First-principles data

| formula | space group | case | functional | remark | result |
|---|---|---|---|---|---|
| beta-TaNO | P21/c | +3% uniaxial strain along [100], other dimensions held | GGA-PBE | - | mean NN distance 2.048 Å; distance from oxygen to the closest atom in its first coordination shell 2.032 Å; d_max from O to its first coordination shell 2.171 Å |
| dicesium oxide (Cs2O) | R-3m | applied [0001]–[1-100] shear of +4.5% | GGA-PBE | - | mean NN distance 2.881 Å; distance from oxygen to the closest atom in its first coordination shell 2.881 Å; d_max from O to its first coordination shell 2.881 Å |
| vacancy-ordered double perovskite Rb2SnBr6 | Fm-3m | -2.25% biaxial strain in the (001) plane, other dimensions held | r²SCAN | - | mean NN distance 2.858 Å; distance from rubidium to the closest atom in its first coordination shell 3.717 Å; d_max from Rb to its first coordination shell 3.759 Å |
| HfSnO4 | P-3m1 | +2% biaxial (0001) strain at constant perpendicular cell length | PBE+D3(BJ) | - | mean NN distance 2.128 Å; distance from tin to the closest atom in its first coordination shell 2.138 Å; d_max from Sn to its first coordination shell 2.138 Å |
| Au2ZnSnTe4 | I-42m | applied [110]–[001] shear of +1.12% | GGA-PBEsol | - | mean NN distance 2.686 Å; distance from tellurium to the closest atom in its first coordination shell 2.650 Å; d_max from Te to its first coordination shell 2.846 Å |
| wurtzite aluminium nitride | P6_3mc | -2.25% [11-20] uniaxial strain, lateral dimensions fixed | GGA-PBE | - | mean NN distance 1.883 Å; distance from aluminum to the closest atom in its first coordination shell 1.883 Å; d_max from Al to its first coordination shell 1.904 Å |
| TlTi5S8 | C2/m | +2.4% biaxial (001) strain at constant perpendicular cell length | r²SCAN | - | mean NN distance 2.513 Å; distance from sulfur to the closest atom in its first coordination shell 2.406 Å; d_max from S to its first coordination shell 2.563 Å |
| TiTaSi2 | P-6m2 | +1.12% shear strain between [11-20] and [0001] | r²SCAN | - | mean NN distance 2.648 Å; distance from tantalum to the closest atom in its first coordination shell 2.685 Å; d_max from Ta to its first coordination shell 2.929 Å |
| calcium dichloride (CaCl2) | - | freestanding sheet | r²SCAN | - | mean NN distance 2.752 Å; thickness d from the bottommost to the topmost atom 2.813 Å; a 4.097 Å; ⟨d⟩ from the Ca site to its 6 NNs 2.752 Å |
| Li4Rh2HgPb | R3m | in the Li4Rh2ZnPb lattice | GGA-PBEsol | - | mean NN distance 2.602 Å; ⟨d⟩ from the Hg site to its 8 NNs 2.642 Å |
| TaW2N3 | Cm | in the TaNb2N3 lattice | r²SCAN | - | mean NN distance 2.214 Å; ⟨d⟩ from the W site to its 6 NNs 2.234 Å |
| ordered ZnS0.25Se0.5Te0.25 | I-4 | +2.25% [100] uniaxial strain, lateral dimensions fixed | GGA-PBE | - | mean NN distance 2.467 Å; distance from tellurium to the closest atom in its first coordination shell 2.643 Å; d_max from Te to its first coordination shell 2.644 Å |
| MoTe2 | - | sheet | GGA-PBEsol | - | mean NN distance 2.700 Å; thickness d from the bottommost to the topmost atom 3.605 Å; a 3.483 Å; ⟨d⟩ from the Te site to its 3 NNs 2.700 Å |
| molybdenum (Mo) | Im-3m | - | GGA-PBEsol | doubtful | mean NN distance 2.712 Å; ⟨d⟩ from the Mo site to its 8 NNs 2.712 Å |
| InGaS2 | P-6m2 | on the lattice of InGaSe2 | PBE+D3(BJ) | - | mean NN distance 2.493 Å; ⟨d⟩ from the S site to its 3 NNs 2.493 Å |
| Cd2AsCl | P3m1 | +2% [0001] uniaxial strain, lateral dimensions fixed | GGA-PBEsol | - | mean NN distance 2.610 Å; distance from cadmium to the closest atom in its first coordination shell 2.542 Å; d_max from Cd to its first coordination shell 2.786 Å |
| PtNi3GeSi3 | Pm | +3% [100] uniaxial strain, lateral dimensions fixed | GGA-PBEsol | - | mean NN distance 2.338 Å; distance from germanium to the closest atom in its first coordination shell 2.378 Å; d_max from Ge to its first coordination shell 2.588 Å |
| PtAu | P-6m2 | +2.25% biaxial (0001) strain at constant perpendicular cell length | GGA-PBEsol | - | mean NN distance 2.846 Å; distance from gold to the closest atom in its first coordination shell 2.846 Å; d_max from Au to its first coordination shell 2.895 Å |
| Pb3SnTi2O9 | Pmm2 | +3.6% biaxial (010) strain at constant perpendicular cell length | GGA-PBE | - | mean NN distance 2.034 Å; distance from lead to the closest atom in its first coordination shell 2.447 Å; d_max from Pb to its first coordination shell 3.032 Å |
| Re | P63/mmc | +3% uniaxial strain along [0001], other dimensions held | GGA-PBE | - | mean NN distance 2.775 Å; distance from rhenium to the closest atom in its first coordination shell 2.775 Å; d_max from Re to its first coordination shell 2.807 Å |
| CdSn5O6 | - | freestanding sheet, in the MgSn5O6 lattice | GGA-PBEsol | - | mean NN distance 2.197 Å; thickness d from the bottommost to the topmost atom 2.487 Å; ⟨d⟩ from the Cd site to its 4 NNs 2.172 Å |
| monoclinic Cr3Se4 | C2/m | +2% [010] uniaxial strain, lateral dimensions fixed | GGA-PBE | - | mean NN distance 2.560 Å; distance from selenium to the closest atom in its first coordination shell 2.521 Å; d_max from Se to its first coordination shell 2.676 Å |
| Y2Sc3Ga2N7 | Imm2 | in the Y2Sc3In2N7 lattice | GGA-PBE | - | mean NN distance 2.266 Å; ⟨d⟩ from the Ga site to its 6 NNs 2.316 Å |
| Pd5NiTe6 | P-3m1 | -2.25% [0001] uniaxial strain, lateral dimensions fixed | GGA-PBE | - | mean NN distance 2.746 Å; distance from nickel to the closest atom in its first coordination shell 2.659 Å; d_max from Ni to its first coordination shell 2.711 Å |